First-principles data

crystal; system; theory; remark; result
amorphous gallium-zinc oxide (1:1 Ga:Zn); hydroxyl's H at an O vacancy holding two H (charge +2); HSE06 on r2SCAN geometries; "such values missed their lab check, which had only other elements; a learned potential made the glass; some sites include a lasting rearrangement of the glass"; "size of the quadrupole coupling C_Q of ²H (mean over 8 sites) 0.270 MHz; size of the quadrupole coupling C_Q of ²H (lowest of 8 sites) 0.243 MHz; size of the quadrupole coupling C_Q of ²H (highest of 8 sites) 0.302 MHz; scatter (1σ) of the size of the quadrupole coupling C_Q of ²H (over 8 sites) 0.018 MHz; size of the quadrupole coupling C_Q of ²H (mean over the 3 sites where its O is bonded to 2 Ga) 0.275 MHz; size of the quadrupole coupling C_Q of ²H (mean over the 3 sites where its O is bonded to 3 Zn) 0.256 MHz"
non-crystalline In–Ga–Zn oxide with [In]:[Ga]:[Zn] = 10:1:1; H on metal at interstitial H (charge -1); LAK on r2SCAN geometries; "such values missed their lab check, which had only other elements; a learned potential made the glass; some sites aren't minima in HSE06; some sites include a lasting rearrangement of the glass; most sites probably have a lower form"; size of the quadrupole coupling C_Q of ²H (mean over the 3 sites where it's bonded to 1 In and 1 Zn) 0.052 MHz
amorphous indium-zinc oxide (2:1 In:Zn); hydroxyl's H at an O vacancy holding two H (charge +2); HSE06 on r2SCAN geometries; "such values missed their lab check, which had only other elements; a learned potential made the glass; some sites include a lasting rearrangement of the glass"; "size of the quadrupole coupling C_Q of ²H (mean over 8 sites) 0.249 MHz; size of the quadrupole coupling C_Q of ²H (lowest of 8 sites) 0.139 MHz; size of the quadrupole coupling C_Q of ²H (highest of 8 sites) 0.305 MHz; scatter (1σ) of the size of the quadrupole coupling C_Q of ²H (over 8 sites) 0.055 MHz"
amorphous In-Ga-Zn oxide (In:Ga:Zn = 3:1:1); "H on metal at an O vacancy holding one H (charge -1; with two electrons trapped on metals)"; LAK on r2SCAN geometries; "such values missed their lab check, which had only other elements; a learned potential made the glass; most sites may ionize in a larger cell; some sites aren't minima in HSE06; some sites include a lasting rearrangement of the glass; most sites are probably less stable than at charge +1"; size of the quadrupole coupling C_Q of ²H (mean over the 12 sites where it's bonded to 1 In and 1 Zn) 0.068 MHz